## AsMgNa in P4/nmm
r²SCAN+rVV10 results
mass per unit volume: 2.99 g/cm³
E$_{hull}$ (compound itself excluded from the hull): -96 meV/atom
crystal binding energy relative to isolated atoms: 2.79 eV per atom

## ordered Cd$_{0.8}$Zn$_{0.2}$Se in I$\bar{4}$m2
r²SCAN+rVV10 results
mass per unit volume: 5.57 g/cm³
E$_{hull}$ (compound itself excluded from the hull): 10 meV/atom
crystal binding energy relative to isolated atoms: 2.79 eV per atom

## As$_4$BeGe$_2$Zn in I$\bar{4}$
r²SCAN results
mass per unit volume: 5.10 g/cm³
E$_{hull}$ (compound itself excluded from the hull): 9 meV/atom
crystal binding energy relative to isolated atoms: 3.29 eV per atom

## ordered LiBr$_{0.5}$Cl$_{0.5}$ in R$\bar{3}$m
r²SCAN results
mass per unit volume: 2.88 g/cm³
E$_{hull}$ (compound itself excluded from the hull): 14 meV/atom
crystal binding energy relative to isolated atoms: 3.34 eV per atom

## BiLa$_2$Mn$_6$O$_{24}$Rh$_7$ in R$\bar{3}$
HSE06 results
mass per unit volume: 7.36 g/cm³
E$_{hull}$ (compound itself excluded from the hull): 53 meV/atom

## C$_2$LaO$_6$Tl in C2/c
r²SCAN+rVV10 results
mass per unit volume: 5.27 g/cm³
E$_{hull}$ (compound itself excluded from the hull): -4 meV/atom
crystal binding energy relative to isolated atoms: 6.02 eV per atom

## Rb2TiAs2O8 in Pnma
r²SCAN results
mass per unit volume: 3.44 g/cm³
E$_{hull}$ (compound itself excluded from the hull): 42 meV/atom
crystal binding energy relative to isolated atoms: 4.71 eV per atom

## C$_5$H$_7$ON$_3$S·3H$_2$O in P$\bar{1}$
r²SCAN+rVV10 results
mass per unit volume: 1.53 g/cm³
E$_{hull}$ (compound itself excluded from the hull): 96 meV/atom
crystal binding energy relative to isolated atoms: 4.29 eV per atom

## AlCu$_2$S$_3$ in Cc
r²SCAN+rVV10 results
mass per unit volume: 3.87 g/cm³
E$_{hull}$ (compound itself excluded from the hull): 4 meV/atom
crystal binding energy relative to isolated atoms: 4.28 eV per atom
D(E$_F$): 0.55 per eV per atom

## GeTh in Fm$\bar{3}$m
PBEsol results
mass per unit volume: 9.31 g/cm³
E$_{hull}$ (compound itself excluded from the hull): -39 meV/atom
D(E$_F$): 0.32 per eV per atom
experimental value: density = 9.15 g/cm³ (NaCl type, pycnometry)

## HfN$_4$Tm$_3$ in Cmmm
r²SCAN results
mass per unit volume: 11.85 g/cm³
E$_{hull}$ (compound itself excluded from the hull): 3 meV/atom
D(E$_F$): 0.13 per eV per atom

## LaSSe in P2$_1$/c
r²SCAN results
mass per unit volume: 5.62 g/cm³
E$_{hull}$ (compound itself excluded from the hull): -15 meV/atom
crystal binding energy relative to isolated atoms: 5.23 eV per atom

## F$_4$KSm in Pnma
r²SCAN results
mass per unit volume: 5.05 g/cm³
E$_{hull}$ (compound itself excluded from the hull): -28 meV/atom

## SiTi$_5$ in R32
r²SCAN results
mass per unit volume: 4.58 g/cm³
E$_{hull}$ (compound itself excluded from the hull): 53 meV/atom
crystal binding energy relative to isolated atoms: 4.99 eV per atom
D(E$_F$): 0.73 per eV per atom

## D03 AlCu$_3$
r²SCAN results
mass per unit volume: 7.48 g/cm³
E$_{hull}$ (compound itself excluded from the hull): 17 meV/atom
crystal binding energy relative to isolated atoms: 4.00 eV per atom
D(E$_F$): 0.26 per eV per atom

## Li$_2$O$_4$SnZn in I$\bar{4}$m2
r²SCAN results
mass per unit volume: 5.55 g/cm³
E$_{hull}$ (compound itself excluded from the hull): 37 meV/atom
crystal binding energy relative to isolated atoms: 4.30 eV per atom

## Nb$_2$TaW$_2$ in Cmcm
PBEsol results
mass per unit volume: 14.62 g/cm³
E$_{hull}$ (compound itself excluded from the hull): 18 meV/atom
D(E$_F$): 0.84 per eV per atom

## Ba$_4$InO$_8$Sb in Cmmm
PBEsol results
mass per unit volume: 6.64 g/cm³
E$_{hull}$ (compound itself excluded from the hull): -60 meV/atom

## Br$_{12}$Ca$_7$Te in R$\bar{3}$
r²SCAN+rVV10 results
mass per unit volume: 3.36 g/cm³
E$_{hull}$ (compound itself excluded from the hull): 28 meV/atom
crystal binding energy relative to isolated atoms: 4.02 eV per atom

## orthorhombic ClKO$_4$
r²SCAN results
mass per unit volume: 2.57 g/cm³
E$_{hull}$ (compound itself excluded from the hull): 48 meV/atom
crystal binding energy relative to isolated atoms: 2.94 eV per atom
experimental value: density = 2.52 g/cm³ (orthorhombic)

## Zr4Co4Si7 in I4/mmm
r²SCAN results
mass per unit volume: 6.33 g/cm³
E$_{hull}$ (compound itself excluded from the hull): 10 meV/atom
crystal binding energy relative to isolated atoms: 5.72 eV per atom
D(E$_F$): 0.37 per eV per atom

## AuSi in Pnma
r²SCAN results
mass per unit volume: 9.92 g/cm³
E$_{hull}$ (compound itself excluded from the hull): 132 meV/atom
crystal binding energy relative to isolated atoms: 3.92 eV per atom
D(E$_F$): 0.43 per eV per atom

## Ta3Ni in P42/n
r²SCAN results
mass per unit volume: 15.31 g/cm³
crystal binding energy relative to isolated atoms: 7.20 eV per atom
D(E$_F$): 1.038 per eV per atom

## Ni$_8$Zn in P$\bar{1}$
r²SCAN+rVV10 results
mass per unit volume: 9.29 g/cm³
E$_{hull}$ (compound itself excluded from the hull): 18 meV/atom
crystal binding energy relative to isolated atoms: 4.59 eV per atom
D(E$_F$): 1.05 per eV per atom